## otherwise H-covered Si(001)-2×1, reaction GeH3SiH3(g) → GeH3* + SiH3* (dissociative adsorption) at neighbouring atoms of two dimers in one row (bare Si and bare Si), 2.36 nm² cell
r2SCAN+rVV10 results
remark: this method missed its lab check on barriers
activation energy with respect to the adsorbed reactant: 0.24 eV
TS energy vs. separated reactants: -0.18 eV
overall activation energy, largest rise from any state to a later one: 0.24 eV

## hydroxylated wurtzite ZnO(0001) with a bridging OH density of 5.6 × 10¹⁴ cm⁻², C atom (in C3H9Si; bonded to 3 H and Si; one of 3 alike) of reacted SiHMe3 (split into C3H9Si (on O) and H (on Zn)), adsorbed at an areal density of 0.92/nm²
PBEsol ΔSCF on r2SCAN+rVV10 geometries results
remark: its lab check passed, but had no case like this; the slab has an unscreened polarization field; the slab's own field lowers the top's lines by roughly 0.2 eV against the substrate's; other products may be lower
C 1s binding energy (referenced to the vacuum level of the adsorbate-free surface, calibrated to one measured line): 287.35 eV